DFT-LDA predicts that MgBe2N2 (P-3m1) has a computed Eg^dir of 5.464 eV.

PET-MAD-S 1.6 (machine-learned potential) gives ordered Ga0.8Al0.2N (I-4m2) a heat of formation of -0.87 eV atom⁻¹.

DFT (r2SCAN) gives Heusler LiNi2Sn (-2% biaxial strain in the (110) plane) an average DOS within approximately ±0.2 eV of the Fermi level of 0.579 states/eV per atom, an average Fermi velocity of 5.514 10⁵ m/s, an energy difference ΔE with respect to the unstrained lattice of 7.566 meV/atom and a mean in-plane stress (negative in compression) of -4.752 GPa.

PBE0@PBE gives ordered W0.5Mo0.5S1.5Te0.5 (P3m1) a computed Eg^dir of 2.472 eV.

DFT-LDA predicts that MgZn (P-6m2) (+1.5% biaxial strain in the (0001) plane) (remark: without LO-TO splitting) has a highest optical phonon frequency at Γ of 265 cm-1.

PET-OMAD-S (machine-learned potential) gives ZrSiC2 (P63mc) a single-crystal elastic constant C44 of 27.91 GPa.

DFT (PBEsol) predicts that Ni3Ag3Sn2 (Pm) (+3.6% biaxial strain in the (001) plane, other dimensions held) has an average DOS within approximately ±0.2 eV of the Fermi level of 0.539 states/eV per atom.

SevenNet-l3i5 (machine-learned potential) predicts that KLaZr2O6 (I-42m) (-2.4% biaxial strain in the (001) plane) has a cell volume per atom of 13.9 Å3/atom.

DFT (PBEsol) gives W2MoC3Si3 (I4mm) a cell volume per atom of 11.3 Å3/atom.

DFT (r2SCAN) gives Sr5Mn2InO10 (I4/mmm) a maximum site-projected spin moment of 3.290 Bohr magnetons.

DFT (PBEsol) gives La2LuScO6 (P-6m2) (on the lattice of Y2LuScO6) a directional harmonic mean hole mass ⟨1/mh*⟩⁻¹ of 2.179 m_0.

DFT (PBE) gives Ni3Fe (C2/m) a minimum first-shell distance around Fe of 2.499 angstrom and a maximum distance from Fe to its first-shell neighbors of 2.508 angstrom.

DFT (PBEsol) gives TlInSeTe (Ima2) (+1% biaxial strain in the (010) plane) a maximum distance from Tl to its first-shell neighbors of 3.525 angstrom and a lattice strain perpendicular to the (010) planes of -0.855 %.

DFT (PBEsol) predicts that TiCoGe (P-62m) has a total magnetic moment per atom of 0.05 Bohr magnetons per atom.

rigid-ion Morse (force field) gives ordered Mg0.5Zn0.5O (Pmc2_1) (-0.8% uniaxial strain along [100]) a lowest Γ-point phonon frequency excluding acoustic modes (imaginary reported as negative) of 94.01 cm-1.

DFT (PBEsol) gives Ru6PtNi (P-6m2) a computed energy band gap of 0.00 eV.

PBE+D3(BJ) predicts that WS3 (P4/nmm) has a heat of formation of -0.11 eV atom⁻¹.

GFN1-xTB (tight binding) gives ordered Ge0.375Si0.625 (Cmm2) a computed Eg^dir of 0.232 eV.

PBE+D3(BJ) gives ordered Hf0.5Zr0.5Cl4 (P2) (+1% biaxial strain in the (100) plane) a maximum distance from Cl to its first-shell neighbors of 2.678 angstrom and a lattice strain perpendicular to the (100) planes of -0.493 %.

GW (G0W0@PBE) predicts that cubic CsSnBr3 has a computed energy band gap of 1.10 eV.

DFT (PBEsol) gives B2 TaMo a heat of formation of -0.19 eV atom⁻¹.

DFT-LDA gives MgCu2 (Fd-3m) (at 10 GPa) an average DOS within approximately ±0.2 eV of the Fermi level of 0.404 states/eV per atom.

DFT (PBEsol) predicts that Ba2CaTi3O9 (P4/mmm) has a crystal density of 5.503 g/cm3, an average nearest-neighbor distance of 2.110 angstrom, a cell parameter a of 3.929 angstrom, a lattice parameter c of 11.77 angstrom and an average distance from the Ca site to its 12 nearest neighbors of 2.720 angstrom.

PBEsol+SOC gives TiO2 (P4_2/nmc) a lowest Γ-point phonon frequency excluding acoustic modes (imaginary reported as negative) of -99.23 cm-1.